DFT results

the reaction of SiH<sub>2</sub>(OH)-SiH<sub>3</sub> (a silicon cluster model) with H<sub>3</sub>O⁺ in water that hydrolyzes the Si–Si bond (with 3 extra water molecules treated explicitly, 1 mol L⁻¹ etchant, direct pathway involving no adduct) was studied in PBE0-D3(BJ)/SMD//B3LYP-D4 (remark: this method missed its lab check; probably too high, as the hydronium must stay beside the bond), where its Gibbs energy of the reactant complex relative to the separated reactants (25 °C) equals 25.1 kJ/mol, its Gibbs energy of the transition state relative to the separated reactants (Si-O forms, Si-Si breaks and 3 H transfers, 25 °C) equals 150.7 kJ/mol and its Gibbs energy of the product complex relative to the separated reactants (25 °C) equals -51.5 kJ/mol.
Within ωB97M-V/SMD//B3LYP-D4, the reaction of the F⁻ anion with Zr(OH)<sub>3</sub>–OZr(OH)<sub>3</sub> (model compound for ZrO<sub>2</sub>) that cleaves the Zr–O linkage in water (3 additional explicit water molecules, 1 M etchant, pathway in which the metal first binds the incoming group) (remark: this method missed its lab check; includes the metal's uptake of water; the metal may hold too few waters; forms with a further bridge, which can be much lower, were left out) is found to have a Gibbs energy of the reactant complex relative to the separated reactants (25 °C) of -40.9 kJ/mol, a Gibbs energy of the first transition state relative to the separated reactants (Zr-F forms, 25 °C) of -28.3 kJ/mol, a Gibbs energy of the intermediate relative to the separated reactants (with the bond whole and a new group other than water on the metal, 25 °C) of -105.2 kJ/mol and a Gibbs energy of the second transition state relative to the separated reactants (Zr-O breaks, 25 °C) of -51.7 kJ/mol.
Within ωB97M-V/C-PCM//B3LYP-D4, the aqueous cleavage of the Si-Ge bond of Si(GeH3)3-GeH3 (a cluster model of SiGe) by OH⁻ with N(CH3)4⁺ (3 further explicit waters, etchant at 1 mol/L, its parts already together, associative path) (remark: this method missed its lab check) is found to have a Gibbs energy of the reactant complex relative to the separated reactants (25 °C) of 45.1 kJ/mol, a Gibbs energy of the first transition state relative to the separated reactants (Si-O forms, 25 °C) of 38.4 kJ/mol, a Gibbs energy of the first intermediate relative to the separated reactants (adduct, 25 °C) of 21.7 kJ/mol, a Gibbs energy of the second intermediate relative to the separated reactants (with the bond broken and a new group on the center, 25 °C) of 13.2 kJ/mol, a Gibbs energy of the third transition state relative to the separated reactants (H transfer, 25 °C) of 20.4 kJ/mol and a Gibbs energy of the product complex relative to the separated reactants (25 °C) of -51.9 kJ/mol.
Within PBE0-D3(BJ)/SMD//B3LYP-D4, H<sub>3</sub>PO<sub>4</sub>-mediated hydrolytic cleavage of the silicon–hydrogen bond of Si(SiH<sub>3</sub>)(OH)<sub>2</sub>-H (a molecular model of silicon) in water (plus 3 explicit H2O, etchant conc. 1 M, proceeding associatively) (remark: this method missed its lab check) is found to have a Gibbs energy of the reactant complex relative to the separated reactants (25 °C) of 6.4 kJ/mol, a Gibbs energy of the intermediate relative to the separated reactants (adduct, 25 °C) of 78.5 kJ/mol, a Gibbs energy of the second transition state relative to the separated reactants (Si-H breaks and H transfer, 25 °C) of 76.8 kJ/mol and a Gibbs energy of the product complex relative to the separated reactants (25 °C) of -67.6 kJ/mol.
Within r²SCAN-D4/SMD//B3LYP-D4, the aqueous oxidation of the Si-Si bond of SiH(SiH3)(OH)-SiH3 (a cluster model of silicon) by H2O2 with HCl (3 further explicit waters, etchant at 1 mol/L, its parts already together, multistep oxidation) (remark: this method missed its lab check) is found to have a Gibbs energy of the reactant complex relative to the separated reactants (25 °C) of 11.5 kJ/mol, a Gibbs energy of the first transition state relative to the separated reactants (Si-O forms and 2 H transfers, 25 °C) of 48.5 kJ/mol, a Gibbs energy of the intermediate relative to the separated reactants (adduct, 25 °C) of 41.2 kJ/mol, a Gibbs energy of the second transition state relative to the separated reactants (2 Si-O bonds form, Si-Si breaks, O-O breaks and H transfer, 25 °C) of 74.3 kJ/mol and a Gibbs energy of the product complex relative to the separated reactants (25 °C) of -511.6 kJ/mol.
the aqueous cleavage of the Si-N bond of Si(NHSiH3)(NH2)2-NHSiH3 (a cluster model of silicon nitride) by OH⁻ with N(CH3)4⁺ (3 further explicit waters, etchant at 1 mol/L, its parts already together, associative path) was studied in ωB97M-V/C-PCM//B3LYP-D4 (remark: this method missed its lab check), where its Gibbs energy of the reactant complex relative to the separated reactants (25 °C) equals 23.5 kJ/mol, its Gibbs energy of the first transition state relative to the separated reactants (Si-O forms, 25 °C) equals 48.8 kJ/mol, its Gibbs energy of the first intermediate relative to the separated reactants (adduct, 25 °C) equals 23.7 kJ/mol, its Gibbs energy of the second transition state relative to the separated reactants (H transfer, 25 °C) equals 66.8 kJ/mol, its Gibbs energy of the second intermediate relative to the separated reactants (adduct, 25 °C) equals 66.9 kJ/mol and its Gibbs energy of the third intermediate relative to the separated reactants (adduct, 25 °C) equals 47.4 kJ/mol.
Within PBE0-D3(BJ)/SMD//B3LYP-D4, the aqueous cleavage of the Si-As bond of SiH2(OH)-AsH2 (a cluster model of arsenic-doped silicon) by water (helped by NH3) (3 further explicit waters, etchant at 1 mol/L, associative path) (remark: this method missed its lab check) is found to have a Gibbs energy of the reactant complex relative to the separated reactants (25 °C) of 9.0 kJ/mol, a Gibbs energy of the first transition state relative to the separated reactants (Si-O forms and H transfer, 25 °C) of 48.4 kJ/mol, a Gibbs energy of the first intermediate relative to the separated reactants (adduct, 25 °C) of 32.5 kJ/mol, a Gibbs energy of the second transition state relative to the separated reactants (Si-As breaks, 25 °C) of 35.8 kJ/mol, a Gibbs energy of the second intermediate relative to the separated reactants (with the bond broken and a new group on the center, 25 °C) of 3.9 kJ/mol and a Gibbs energy of the third transition state relative to the separated reactants (H transfer, 25 °C) of 14.3 kJ/mol.
Within PBE0-D3(BJ)/SMD//B3LYP-D4, the breaking of the Ga-N bond in a cluster model of GaN, Ga(NH<sub>2</sub>)<sub>2</sub>(NH<sub>3</sub>)-NHGa(NH<sub>2</sub>)<sub>2</sub>(NH<sub>3</sub>), on reaction with H<sub>3</sub>PO<sub>4</sub> in the aqueous phase (3 additional explicit water molecules, 1 M etchant, pathway in which the metal first binds the incoming group) (remark: this method missed its lab check; includes the metal's uptake of water; the metal may hold too few waters; forms with a further bridge, which can be much lower, were left out) is found to have a Gibbs energy of the reactant complex relative to the separated reactants (25 °C) of -244.0 kJ/mol, a Gibbs energy of the first transition state relative to the separated reactants (Ga-O forms, 25 °C) of -223.7 kJ/mol, a Gibbs energy of the intermediate relative to the separated reactants (with the bond whole and a new group other than water on the metal, 25 °C) of -272.9 kJ/mol, a Gibbs energy of the second transition state relative to the separated reactants (Ga-N breaks, 25 °C) of -233.6 kJ/mol and a Gibbs energy of the product complex relative to the separated reactants (25 °C) of -272.3 kJ/mol.
the aqueous cleavage of the Si-N bond of Si(OH)3-NHSi(OH)3 (a cluster model of silicon nitride) by two HF (3 further explicit waters, etchant at 1 mol/L, its parts already together, associative path) was studied in ωB97M-V/C-PCM//B3LYP-D4 (remark: this method missed its lab check), where its Gibbs energy of the reactant complex relative to the separated reactants (25 °C) equals 17.0 kJ/mol, its Gibbs energy of the first transition state relative to the separated reactants (Si-F forms and 2 H transfers, 25 °C) equals 41.9 kJ/mol, its Gibbs energy of the intermediate relative to the separated reactants (adduct, 25 °C) equals -16.8 kJ/mol, its Gibbs energy of the second transition state relative to the separated reactants (Si-N breaks, 25 °C) equals 6.3 kJ/mol and its Gibbs energy of the product complex relative to the separated reactants (25 °C) equals -56.1 kJ/mol.
Within r²SCAN-D4/SMD//B3LYP-D4, the aqueous oxidation of the Si-Si bond of SiH(OSiH3)(SiH3)-SiH3 (a cluster model of silicon's native oxide) by H2SO5 (3 further explicit waters, etchant at 1 mol/L, its parts already together, multistep oxidation) (remark: this method missed its lab check) is found to have a Gibbs energy of the reactant complex relative to the separated reactants (25 °C) of 30.0 kJ/mol, a Gibbs energy of the first transition state relative to the separated reactants (Si-O forms and H transfer, 25 °C) of 101.1 kJ/mol, a Gibbs energy of the intermediate relative to the separated reactants (adduct, 25 °C) of 80.2 kJ/mol, a Gibbs energy of the second transition state relative to the separated reactants (Si-O forms, Si-Si breaks, O-O breaks and H transfer, 25 °C) of 71.9 kJ/mol and a Gibbs energy of the product complex relative to the separated reactants (25 °C) of -485.8 kJ/mol.
Within ωB97M-V/C-PCM//B3LYP-D4, the aqueous-phase Si-H oxidation of Si(OH)<sub>3</sub>-H by H<sub>2</sub>O<sub>2</sub> with HF (extra explicit H2O: 3, etchant: 1 M and preassociated, oxidation: multistep) (remark: this method missed its lab check) is found to have a Gibbs energy of the reactant complex relative to the separated reactants (25 °C) of 28.3 kJ/mol, a Gibbs energy of the first transition state relative to the separated reactants (Si-O forms and H transfer, 25 °C) of 65.8 kJ/mol, a Gibbs energy of the intermediate relative to the separated reactants (adduct, 25 °C) of 64.8 kJ/mol, a Gibbs energy of the second transition state relative to the separated reactants (H-O forms, Si-H breaks, O-O breaks and H transfer, 25 °C) of 118.8 kJ/mol and a Gibbs energy of the product complex relative to the separated reactants (25 °C) of -466.4 kJ/mol.
HF<sub>2</sub>⁻ cleavage of Si-O in Si(CH<sub>2</sub>NH<sub>2</sub>)(OH)<sub>2</sub>-OSiH<sub>3</sub>(aq), a cluster model of a low-κ film or a silane monolayer (plus 3 explicit H2O, etchant conc. 1 M, proceeding associatively) was studied in ωB97M-V/C-PCM//B3LYP-D4 (remark: this method missed its lab check), where its Gibbs energy of the reactant complex relative to the separated reactants (25 °C) equals -12.5 kJ/mol, its Gibbs energy of the first transition state relative to the separated reactants (Si-F forms, 25 °C) equals 10.0 kJ/mol, its Gibbs energy of the intermediate relative to the separated reactants (adduct, 25 °C) equals -8.5 kJ/mol, its Gibbs energy of the second transition state relative to the separated reactants (Si-O breaks, 25 °C) equals 30.7 kJ/mol and its Gibbs energy of the product complex relative to the separated reactants (25 °C) equals 5.6 kJ/mol.
Within ωB97M-V/C-PCM//B3LYP-D4, the aqueous cleavage of the Si-Ge bond of SiH-Ge at a corner of a ten-atom cage cut from silicon and capped with H, as on a (111) face, with Si elsewhere (a cluster model of SiGe) by F⁻ (3 further explicit waters, etchant at 1 mol/L, associative path) (remark: this method missed its lab check) is found to have a Gibbs energy of the reactant complex relative to the separated reactants (25 °C) of 43.2 kJ/mol, a Gibbs energy of the first transition state relative to the separated reactants (Si-F forms, 25 °C) of 50.4 kJ/mol, a Gibbs energy of the first intermediate relative to the separated reactants (adduct, 25 °C) of 38.8 kJ/mol, a Gibbs energy of the second intermediate relative to the separated reactants (with the bond broken and a new group on the center, 25 °C) of 60.6 kJ/mol, a Gibbs energy of the third intermediate relative to the separated reactants (with the bond broken and a new group on the center, 25 °C) of 66.5 kJ/mol and a Gibbs energy of the fourth transition state relative to the separated reactants (H transfer, 25 °C) of 86.8 kJ/mol.
Within ωB97M-V/C-PCM//B3LYP-D4, the Zr-O hydrolysis step in acidic wet etching of ZrO<sub>2</sub> (modeled by the Zr(OH)<sub>3</sub>-OZr(OH)<sub>3</sub> cluster) with aqueous H<sub>3</sub>O⁺ (hydrolysis, 1 extra explicit water, 1 M etchant) (remark: this method missed its lab check; a structure keeps a stray imaginary mode; includes the metal's uptake of water; the metal may hold too few waters; with so few waters the separated reactants lie too high, so the etchant seems too reactive; forms with a further bridge, which can be much lower, were left out) is found to have a Gibbs energy of the reactant complex relative to the separated reactants (25 °C) of -99.6 kJ/mol.
aqueous-phase rupture of the Ge–Si linkage in GeH(SiH<sub>3</sub>)(OH)-SiH<sub>3</sub>, a cluster mimicking SiGe, by HF<sub>2</sub>⁻ in the presence of NH<sub>4</sub>⁺ (3 extra explicit H2O, [preassociated etchant] = 1 M, direct route, no adduct) was studied in ωB97M-V/C-PCM//B3LYP-D4 (remark: this method missed its lab check), where its Gibbs energy of the reactant complex relative to the separated reactants (25 °C) equals 27.3 kJ/mol, its Gibbs energy of the transition state relative to the separated reactants (Ge-F forms, Ge-Si breaks and 2 H transfers, 25 °C) equals 149.8 kJ/mol and its Gibbs energy of the product complex relative to the separated reactants (25 °C) equals -13.3 kJ/mol.
the aqueous cleavage of the Si-N bond of Si(NH2)F2-NHSiH3 (a cluster model of silicon nitride) by HF with H3PO4 (3 further explicit waters, etchant at 1 mol/L, its parts already together, associative path) was studied in ωB97M-V/SMD//B3LYP-D4 (remark: this method missed its lab check), where its Gibbs energy of the reactant complex relative to the separated reactants (25 °C) equals 35.6 kJ/mol, its Gibbs energy of the first intermediate relative to the separated reactants (adduct, 25 °C) equals -35.9 kJ/mol, its Gibbs energy of the second transition state relative to the separated reactants (Si-F forms and 2 H transfers, 25 °C) equals 2.7 kJ/mol, its Gibbs energy of the second intermediate relative to the separated reactants (adduct, 25 °C) equals -33.8 kJ/mol, its Gibbs energy of the third transition state relative to the separated reactants (2 H transfers, 25 °C) equals -28.1 kJ/mol and its Gibbs energy of the third intermediate relative to the separated reactants (adduct, 25 °C) equals -103.7 kJ/mol.
the aqueous Si(SiH<sub>3</sub>)<sub>2</sub>(OH)-GeH<sub>3</sub> + OH⁻ reaction (Si–Ge cleavage, SiGe cluster model) (plus 3 explicit H2O, etchant conc. 1 M, proceeding associatively) was studied in PBE0-D3(BJ)/SMD//B3LYP-D4 (remark: this method missed its lab check), where its Gibbs energy of the reactant complex relative to the separated reactants (25 °C) equals -19.1 kJ/mol, its Gibbs energy of the first transition state relative to the separated reactants (Si-O forms and H transfer, 25 °C) equals 37.0 kJ/mol, its Gibbs energy of the first intermediate relative to the separated reactants (adduct, 25 °C) equals 8.2 kJ/mol, its Gibbs energy of the second intermediate relative to the separated reactants (with the bond broken and a new group on the center, 25 °C) equals -12.7 kJ/mol, its Gibbs energy of the third transition state relative to the separated reactants (H transfer, 25 °C) equals 0.4 kJ/mol and its Gibbs energy of the product complex relative to the separated reactants (25 °C) equals -64.7 kJ/mol.
water attack on the SiN_x model cluster Si(OH)<sub>3</sub>-NHSi(NH<sub>2</sub>)<sub>3</sub> in the aqueous phase with rupture of the Si–N bond (associative mechanism, in pure water, 3 extra water molecules treated explicitly) was studied in ωB97M-V/C-PCM//B3LYP-D4 (remark: this method missed its lab check), where its Gibbs energy of the reactant complex relative to the separated reactants (25 °C) equals 8.1 kJ/mol, its Gibbs energy of the first transition state relative to the separated reactants (Si-O forms and H transfer, 25 °C) equals 73.8 kJ/mol, its Gibbs energy of the first intermediate relative to the separated reactants (adduct, 25 °C) equals 42.7 kJ/mol, its Gibbs energy of the second transition state relative to the separated reactants (H transfer, 25 °C) equals 84.2 kJ/mol, its Gibbs energy of the second intermediate relative to the separated reactants (adduct, 25 °C) equals 30.5 kJ/mol and its Gibbs energy of the third transition state relative to the separated reactants (Si-N breaks, 25 °C) equals 29.0 kJ/mol.
Within ωB97M-V/C-PCM//B3LYP-D4, the aqueous scission of the silicon–oxygen bond in SiH<sub>2</sub>(GeH<sub>3</sub>)-OH (a molecular model for SiGe) by HF in the presence of H<sub>3</sub>O⁺ (extra explicit H2O: 3, etchant: 1 mol/L, preassociated, mechanism: associative) (remark: this method missed its lab check) is found to have a Gibbs energy of the reactant complex relative to the separated reactants (25 °C) of 33.0 kJ/mol, a Gibbs energy of the first transition state relative to the separated reactants (Si-F forms and 3 H transfers, 25 °C) of 53.1 kJ/mol, a Gibbs energy of the intermediate relative to the separated reactants (adduct, 25 °C) of 10.0 kJ/mol and a Gibbs energy of the product complex relative to the separated reactants (25 °C) of -0.9 kJ/mol.
Within PBE0-D3(BJ)/SMD//B3LYP-D4, the NH<sub>3</sub>-promoted aqueous-phase hydrolysis of the Ge-Si linkage in the Ge(SiH<sub>3</sub>)<sub>2</sub>(OH)-SiH<sub>3</sub> cluster representing SiGe (plus 3 explicit H2O, etchant conc. 1 M, proceeding associatively) (remark: this method missed its lab check) is found to have a Gibbs energy of the reactant complex relative to the separated reactants (25 °C) of 11.6 kJ/mol, a Gibbs energy of the first intermediate relative to the separated reactants (adduct, 25 °C) of 47.9 kJ/mol, a Gibbs energy of the second intermediate relative to the separated reactants (with the bond broken and a new group on the center, 25 °C) of 114.9 kJ/mol, a Gibbs energy of the third transition state relative to the separated reactants (H transfer, 25 °C) of 117.2 kJ/mol and a Gibbs energy of the product complex relative to the separated reactants (25 °C) of 17.6 kJ/mol.
the attack of aqueous HF that severs the Zn–O bond of Zn(OH)(H<sub>2</sub>O)<sub>2</sub>–OZn(OH)(H<sub>2</sub>O)<sub>2</sub> (a molecular model of indium, gallium, zinc or tin oxides such as IGZO or ITO) (3 additional explicit water molecules, 1 M etchant, pathway in which the metal first binds the incoming group) was studied in PBE0-D3(BJ)/SMD//B3LYP-D4 (remark: this method missed its lab check; includes the metal's uptake of water; the metal may hold too few waters; forms with a further bridge, which can be much lower, were left out), where its Gibbs energy of the reactant complex relative to the separated reactants (25 °C) equals -23.8 kJ/mol and its Gibbs energy of the first transition state relative to the separated reactants (Zn-F forms, 25 °C) equals -16.6 kJ/mol.
Within ωB97M-V/SMD//B3LYP-D4, the breaking of the Al-N bond in a cluster model of AlN, Al(OH)<sub>2</sub>(H<sub>2</sub>O)-NH<sub>2</sub>, on reaction with HCl in the aqueous phase (3 additional explicit water molecules, 1 M preassociated etchant, incoming ligand binds to the metal first) (remark: this method missed its lab check; includes the metal's uptake of water; the metal may hold too few waters) is found to have a Gibbs energy of the reactant complex relative to the separated reactants (25 °C) of -23.3 kJ/mol, a Gibbs energy of the first transition state relative to the separated reactants (Al-Cl forms and H transfer, 25 °C) of 1.5 kJ/mol, a Gibbs energy of the intermediate relative to the separated reactants (with the bond whole and a new group other than water on the metal, 25 °C) of -13.6 kJ/mol, a Gibbs energy of the second transition state relative to the separated reactants (Al-N breaks, 25 °C) of 20.2 kJ/mol and a Gibbs energy of the product complex relative to the separated reactants (25 °C) of -31.2 kJ/mol.
Within PBE0-D3(BJ)/SMD//B3LYP-D4, H<sub>3</sub>O⁺-assisted Si–O bond cleavage by H<sub>3</sub>PO<sub>4</sub> in the low-k organosilicate cluster model Si(OSiH<sub>3</sub>)(CH<sub>3</sub>)<sub>2</sub>-OSiH<sub>3</sub> in aqueous solution (extra explicit H2O: 3, etchant: 1 mol/L, preassociated, mechanism: associative) (remark: this method missed its lab check) is found to have a Gibbs energy of the reactant complex relative to the separated reactants (25 °C) of 21.9 kJ/mol, a Gibbs energy of the first transition state relative to the separated reactants (Si-O forms and H transfer, 25 °C) of 85.3 kJ/mol, a Gibbs energy of the intermediate relative to the separated reactants (adduct, 25 °C) of 75.9 kJ/mol, a Gibbs energy of the second transition state relative to the separated reactants (Si-O breaks and H transfer, 25 °C) of 77.1 kJ/mol and a Gibbs energy of the product complex relative to the separated reactants (25 °C) of 26.3 kJ/mol.
Si–C bond cleavage in the low-k organosilicate cluster model Si(OH)<sub>2</sub>F–CH<sub>3</sub> by F⁻ with NH<sub>4</sub>⁺ in aqueous solution (extra explicit H2O: 3, etchant: 1 mol/L, preassociated, mechanism: associative) was studied in ωB97M-V/C-PCM//B3LYP-D4 (remark: this method missed its lab check), where its Gibbs energy of the reactant complex relative to the separated reactants (25 °C) equals 8.5 kJ/mol, its Gibbs energy of the first transition state relative to the separated reactants (Si-F forms, 25 °C) equals 33.4 kJ/mol, its Gibbs energy of the intermediate relative to the separated reactants (adduct, 25 °C) equals 15.7 kJ/mol, its Gibbs energy of the second transition state relative to the separated reactants (Si-C breaks and H transfer, 25 °C) equals 165.4 kJ/mol and its Gibbs energy of the product complex relative to the separated reactants (25 °C) equals -93.1 kJ/mol.
Within ωB97M-V/SMD//B3LYP-D4, the aqueous cleavage of the Ga-O bond of GaCl2(H2O)-OGa(OH)2(H2O) (a cluster model of Ga2O3) by H3PO4 (3 further explicit waters, etchant at 1 mol/L, a path on which the metal first binds the new group) (remark: this method missed its lab check; includes the metal's uptake of water; the metal may hold too few waters; forms with a further bridge, which can be much lower, were left out) is found to have a Gibbs energy of the reactant complex relative to the separated reactants (25 °C) of -17.6 kJ/mol, a Gibbs energy of the first transition state relative to the separated reactants (Ga-O forms, 25 °C) of -3.2 kJ/mol, a Gibbs energy of the second transition state relative to the separated reactants (Ga-O breaks, 25 °C) of 4.8 kJ/mol and a Gibbs energy of the product complex relative to the separated reactants (25 °C) of -25.8 kJ/mol.
Within ωB97M-V/C-PCM//B3LYP-D4, SiF<sub>3</sub>–OSi(OH)<sub>3</sub> + H2O (aqueous Si–O cleavage, SiO<sub>2</sub> cluster model) (associative mechanism, in pure water, 2 extra water molecules treated explicitly) (remark: this method missed its lab check) is found to have a Gibbs energy of the reactant complex relative to the separated reactants (25 °C) of 8.7 kJ/mol, a Gibbs energy of the first transition state relative to the separated reactants (Si-O forms, 25 °C) of 24.5 kJ/mol, a Gibbs energy of the first intermediate relative to the separated reactants (adduct, 25 °C) of 9.6 kJ/mol, a Gibbs energy of the second transition state relative to the separated reactants (H transfer, 25 °C) of 18.2 kJ/mol, a Gibbs energy of the second intermediate relative to the separated reactants (adduct, 25 °C) of 19.8 kJ/mol and a Gibbs energy of the third transition state relative to the separated reactants (H transfer, 25 °C) of 36.1 kJ/mol.
the aqueous cleavage of the Al-N bond of AlCl2(H2O)-NHAl(OH)2(H2O) (a cluster model of AlN) by water (3 further explicit waters, in pure water, hydrolysis) was studied in PBE0-D3(BJ)/SMD//B3LYP-D4 (remark: this method missed its lab check; includes the metal's uptake of water; the metal may hold too few waters; forms with a further bridge, which can be much lower, were left out), where its Gibbs energy of the reactant complex relative to the separated reactants (25 °C) equals -16.2 kJ/mol, its Gibbs energy of the transition state relative to the separated reactants (Al-N breaks and H transfer, 25 °C) equals 45.2 kJ/mol and its Gibbs energy of the product complex relative to the separated reactants (25 °C) equals -64.7 kJ/mol.
the aqueous cleavage of the Si-P bond of SiF3-PH2 (a cluster model of phosphorus-doped silicon) by F⁻ (3 further explicit waters, etchant at 1 mol/L, associative path) was studied in r²SCAN-D4/SMD//B3LYP-D4 (remark: this method missed its lab check), where its Gibbs energy of the reactant complex relative to the separated reactants (25 °C) equals 32.7 kJ/mol, its Gibbs energy of the first intermediate relative to the separated reactants (adduct, 25 °C) equals -25.7 kJ/mol, its Gibbs energy of the second transition state relative to the separated reactants (Si-O forms, 25 °C) equals -8.0 kJ/mol, its Gibbs energy of the second intermediate relative to the separated reactants (adduct, 25 °C) equals -16.8 kJ/mol, its Gibbs energy of the third transition state relative to the separated reactants (Si-P breaks and 3 H transfers, 25 °C) equals 17.6 kJ/mol and its Gibbs energy of the product complex relative to the separated reactants (25 °C) equals -107.8 kJ/mol.
the aqueous cleavage of the Si-Si bond of SiF<sub>2</sub>-Si on an edge of a ten-atom silicon cage capped with H, as on a (100) face (a cluster model of silicon), by HF<sub>2</sub>⁻ with NH<sub>4</sub>⁺ (extra explicit H2O: 3, etchant: 1 mol/L, preassociated, mechanism: associative) was studied in PBE0-D3(BJ)/SMD//B3LYP-D4 (remark: this method missed its lab check), where its Gibbs energy of the reactant complex relative to the separated reactants (25 °C) equals 31.4 kJ/mol, its Gibbs energy of the first transition state relative to the separated reactants (Si-F forms, 25 °C) equals 35.7 kJ/mol, its Gibbs energy of the first intermediate relative to the separated reactants (adduct, 25 °C) equals 11.1 kJ/mol, its Gibbs energy of the second intermediate relative to the separated reactants (with the bond broken and a new group on the center, 25 °C) equals 45.3 kJ/mol, its Gibbs energy of the third transition state relative to the separated reactants (Si-O forms and H transfer, 25 °C) equals 57.2 kJ/mol and its Gibbs energy of the product complex relative to the separated reactants (25 °C) equals -92.7 kJ/mol.
the cleavage of the Si–Cl bond in Si(SiH<sub>3</sub>)<sub>3</sub>–Cl (a cluster model of halogen-etched silicon) by HF in aqueous solution (no explicit water beyond the model, etchant concentration 1 mol·L⁻¹, direct mechanism, no adduct formed) was studied in r²SCAN-D4/SMD//B3LYP-D4 (remark: this method missed its lab check), where its Gibbs energy of the reactant complex relative to the separated reactants (25 °C) equals 20.9 kJ/mol, its Gibbs energy of the transition state relative to the separated reactants (Si-F forms, Si-Cl breaks and H transfer, 25 °C) equals 147.0 kJ/mol and its Gibbs energy of the product complex relative to the separated reactants (25 °C) equals 7.4 kJ/mol.
the aqueous cleavage of the Ge-O bond of Ge(GeH3)3-OGeH3 (a cluster model of germanium's native oxide) by acid hydrolysis with H3O⁺ (plus 3 explicit H2O, etchant conc. 1 M, proceeding associatively) was studied in ωB97M-V/SMD//B3LYP-D4 (remark: this method missed its lab check), where its Gibbs energy of the reactant complex relative to the separated reactants (25 °C) equals 17.3 kJ/mol, its Gibbs energy of the intermediate relative to the separated reactants (adduct, 25 °C) equals 19.1 kJ/mol, its Gibbs energy of the second transition state relative to the separated reactants (Ge-O breaks and H transfer, 25 °C) equals 21.4 kJ/mol and its Gibbs energy of the product complex relative to the separated reactants (25 °C) equals 18.7 kJ/mol.
Within ωB97M-V/C-PCM//B3LYP-D4, the Si-O hydrolysis step in acidic wet etching of SiO<sub>2</sub> (modeled by the Si(OSiH<sub>3</sub>)(OH)<sub>2</sub>-OSiH<sub>3</sub> cluster) with aqueous H<sub>3</sub>O⁺ (plus 2 explicit H2O, etchant conc. 1 M, proceeding associatively) (remark: this method missed its lab check; probably too high, as the hydronium must stay beside the bond) is found to have a Gibbs energy of the reactant complex relative to the separated reactants (25 °C) of 23.8 kJ/mol, a Gibbs energy of the first transition state relative to the separated reactants (Si-O forms and H transfer, 25 °C) of 81.6 kJ/mol, a Gibbs energy of the intermediate relative to the separated reactants (adduct, 25 °C) of 69.6 kJ/mol, a Gibbs energy of the second transition state relative to the separated reactants (Si-O breaks and H transfer, 25 °C) of 77.8 kJ/mol and a Gibbs energy of the product complex relative to the separated reactants (25 °C) of 46.3 kJ/mol.